Heusler Fe2TiSb by r²SCAN => volume 13.9 Å³ per atom
AgUS3 [C2/m] by r²SCAN => bulk modulus 26 GPa
BaRuIrB2 [I-4m2, tetragonal] by r²SCAN => density 8.34 g/cm³, energy above competing phases -25 meV/atom, cohesive energy 6.08 eV/atom, states at Fermi level 0.52 per eV per atom
Sb4Se5S [P21/m] by r2SCAN+rVV10 => net magnetic moment 0.00 μB per atom
Be3Fe2Si6O18 [P6/mcc] by r2SCAN+U => shear modulus 72 GPa, Young's modulus 189 GPa
AuGaO2 [P6_3/mmc, hexagonal] by r²SCAN => bulk modulus 179 GPa
MgBe3Te4 [P-4m2, tetragonal] by G₀W₀@r2SCAN (with r2SCAN's spin-orbit coupling added) => calculated least direct gap by G0W0 with spin-orbit coupling 3.07 eV, calculated excess of the least direct gap over the band gap by G0W0 with spin-orbit coupling 0.00 eV
GeSiN2 [P3m1, trigonal] by TASK => calculated excess of the least direct gap over the band gap in TASK 1.24 eV
CaMg2Sb2 [P-3m1, trigonal] by r²SCAN => bulk modulus 43 GPa
BaIn2P2 [P6_3/mmc, hexagonal] by HSE06 => calculated band gap 0.79 eV
Ba3Bi4O12 [Im-3m, cubic] by r²SCAN => contrast of the reflectance between polarisations at 633 nm 0 points, mean ε2 of the transitions between bands from 800 to 2500 nm 4.1, mean absorption of a small sphere in water from 700 to 1350 nm 32.1 μm² per μm³, mean absorption of a small sphere in water from 400 to 700 nm 9.9 μm² per μm³
CsCl-type VMn by r²SCAN => shear modulus 83 GPa, Young's modulus 189 GPa
Lu3Au3Sb4 [I-43d] by a learned potential, quasi-harmonic to first order, on a structure that the potential relaxed and DFT didn't => thermal expansion along c at 300 K by a learned potential 11.4 10⁻⁶/K
AgHg2AlTe4 [I-42m, tetragonal] by r2SCAN+rVV10 => net magnetic moment 0.00 μB per atom
CsBi [P212121] by r2SCAN+rVV10 => formation energy -0.54 eV per atom
RuAl3 [I4/mmm, tetragonal] by r²SCAN => formation energy -0.47 eV per atom
ScCoB4 [Pbam, orthorhombic] by PBEsol with the coupling to phonons => Sommerfeld coefficient γ 6.18 mJ/(mol K²)
K3Na(TeO3)2 [P-3, trigonal] by r²SCAN => density 3.60 g/cm³, energy above competing phases 19 meV/atom, cohesive energy 3.72 eV/atom
TlAgGeTe3 [P4/mcc, tetragonal] by r²SCAN => formation energy -0.17 eV per atom
Ca2Nd2O3N [R-3m, rhombohedral] by r2SCAN, from the optical spectrum => plasma energy of the free electrons 3.59 eV
omeiite (OsAs2), (101) face by r²SCAN => work function 4.97 eV
Ca2Ni9Ga8 [R-3m, rhombohedral] by r²SCAN => resistivity at 300 K of a square wire 8 nm wide in r2SCAN 14.1 μΩ cm
CaLaO2 [Fd-3m, cubic] by r²SCAN => width of the clear window above the lowest plasmon 0.00 eV, width of the hyperbolic range of photon energy 0.00 eV, chroma C* 53, lightness L* 62, redness a* -2, yellowness b* 52
Na3BO3 [P63/m] by HSE06 => calculated band gap 4.45 eV
Cu2Ga2Se3S [C2, monoclinic] by r²SCAN => lattice thermal conductivity along a at 300 K by the Boltzmann equation in r2SCAN 7.33 W/(m K), lattice thermal conductivity along b at 300 K by the Boltzmann equation in r2SCAN 6.82 W/(m K), lattice thermal conductivity along c at 300 K by the Boltzmann equation in r2SCAN 6.71 W/(m K), free path beyond which half of the heat is carried at 300 K by the Boltzmann equation in r2SCAN 175.0 nm, mean lattice thermal conductivity with one isotope of each element at 300 K by the Boltzmann equation in r2SCAN 7.05 W/(m K), share of the heat-carrying phonons' scattering that is by four-phonon collisions at 300 K by the Boltzmann equation in r2SCAN 12.6 %
NaC6 [R-3m, rhombohedral] by linear response in PBEsol => electron-phonon coupling λ 0.78
AgZn2AlTe4 [I-42m] by r²SCAN => calculated band gap 1.58 eV
TaPtGa [Cmcm, orthorhombic] by r²SCAN => shear modulus 100 GPa, Young's modulus 262 GPa
half-Heusler LiAuSb by r²SCAN => resistivity at 300 K 44.3 μΩ cm
Mg4In [I4/m, tetragonal], (310) face by r²SCAN => surface energy 0.76 J/m²
HgGa2SiAs4 [I-42m, tetragonal] by r²SCAN => volume 23.4 Å³ per atom
Li6WNiAs4 [I222, orthorhombic] by HSE06 => calculated band gap 0.91 eV